DFT results

Task: estimate the PBEsol+DMFT result for Co at the Cu position in cubic AgCuAl$_6$ [Fm$\bar{3}$m, no. 225] (1 out of 4).
Answer: highest long-lived on-site d-electron moment in the paramagnetic (PM) phase 0.229 μ_B and largest instantaneous d-shell moment m$_{inst}$ 1.408 μ_B

Q: What does PBEsol+DMFT give for the tetragonal PtNiSi (001) surface [P4/nmm, no. 129] (slab thickness = 12.0 Å)?
A: The highest long-lived on-site d-electron moment in the paramagnetic (PM) phase is 0.026 μ_B, the largest instantaneous d-shell moment m$_{inst}$ is 0.964 μ_B and the quasiparticle mass enhancement is 1.140.

Q: What does PBEsol+DMFT give for a 2D sheet of γ-palladium dichloride (number of layers: 1)?
A: The highest long-lived on-site d-electron moment in the paramagnetic (PM) phase is 0.000 μ_B and the largest instantaneous d-shell moment m$_{inst}$ is 0.834 μ_B.

Task: estimate the PBEsol+DMFT result for the trigonal SrFeO$_6$I (11$\bar{2}$0) surface [P312, no. 149] (slab thickness = 10.4 Å) (remark: not the ground state).
Answer: highest long-lived on-site d-electron moment in the paramagnetic (PM) phase 3.811 μ_B and largest instantaneous d-shell moment m$_{inst}$ 3.927 μ_B

Q: What does PBEsol+DMFT give for orthorhombic Mn$_7$FeAl$_8$ [Cmmm, no. 65] (middle one of the dopant pairs)?
A: The highest long-lived on-site d-electron moment in the paramagnetic (PM) phase is 2.108 μ_B and the largest instantaneous d-shell moment m$_{inst}$ is 2.645 μ_B.

Task: estimate the PBEsol+DMFT result for Pb at the In position (site 1 of 2) in rhombohedral ZnIn$_2$MnO$_6$ [R3, no. 146] (1 out of 8).
Answer: highest long-lived on-site d-electron moment in the paramagnetic (PM) phase 2.974 μ_B and largest instantaneous d-shell moment m$_{inst}$ 3.171 μ_B

Q: What does PBEsol+DMFT give for trigonal CaInVF$_6$ [P312, no. 149]?
A: The highest long-lived on-site d-electron moment in the paramagnetic (PM) phase is 1.964 μ_B and the largest instantaneous d-shell moment m$_{inst}$ is 2.083 μ_B.

Task: estimate the PBEsol+DMFT result for trigonal TiSn$_2$PtSe$_8$ [P3m1, no. 156].
Answer: highest long-lived on-site d-electron moment in the paramagnetic (PM) phase 0.075 μ_B and largest instantaneous d-shell moment m$_{inst}$ 1.444 μ_B

Task: estimate the PBEsol+DMFT result for neutral interstitial I in trigonal BaFeO$_6$I [P312, no. 149] (cell size N$_{atoms}$ = 27) (remark: not the ground state).
Answer: highest long-lived on-site d-electron moment in the paramagnetic (PM) phase 4.711 μ_B and largest instantaneous d-shell moment m$_{inst}$ 4.739 μ_B

Task: estimate the PBEsol+DMFT result for Pt at the vanadium position (site 3 of 4) in triclinic SrV$_4$O$_{10}$ [P$\bar{1}$, no. 2] (1 out of 8).
Answer: highest long-lived on-site d-electron moment in the paramagnetic (PM) phase 0.913 μ_B and largest instantaneous d-shell moment m$_{inst}$ 1.603 μ_B

Task: estimate the PBEsol+DMFT result for O at the N position in tetragonal Fe$_6$Ga$_2$N [P4/mmm, no. 123] (1 out of 4).
Answer: highest long-lived on-site d-electron moment in the paramagnetic (PM) phase 2.170 μ_B and largest instantaneous d-shell moment m$_{inst}$ 2.549 μ_B

Q: What does PBEsol+DMFT give for Zn at the Fe position (next to 4 Fe and 4 Sn) in cubic Fe$_3$Sn [Fm$\bar{3}$m, no. 225] (8.33% Zn-doped)?
A: The highest long-lived on-site d-electron moment in the paramagnetic (PM) phase is 2.397 μ_B and the largest instantaneous d-shell moment m$_{inst}$ is 2.631 μ_B.

Task: estimate the PBEsol+DMFT result for As substituting for Sn in MgMnSn [P4/nmm] (1 in 8).
Answer: highest long-lived on-site d-electron moment in the paramagnetic (PM) phase 3.459 μ_B and largest instantaneous d-shell moment m$_{inst}$ 3.608 μ_B

Q: What does PBEsol+DMFT give for Fe4Co3 [R-3m]?
A: The highest long-lived on-site d-electron moment in the paramagnetic (PM) phase is 2.322 μ_B and the largest instantaneous d-shell moment m$_{inst}$ is 2.626 μ_B.

Q: What does PBEsol+DMFT give for fct CoPt?
A: The highest long-lived on-site d-electron moment in the paramagnetic (PM) phase is 1.408 μ_B and the largest instantaneous d-shell moment m$_{inst}$ is 1.850 μ_B.

Task: estimate the PBEsol+DMFT result for monoclinic Mn$_2$SiGe [P2$_1$, no. 4].
Answer: highest long-lived on-site d-electron moment in the paramagnetic (PM) phase 0.860 μ_B, largest instantaneous d-shell moment m$_{inst}$ 2.067 μ_B and quasiparticle mass enhancement 2.042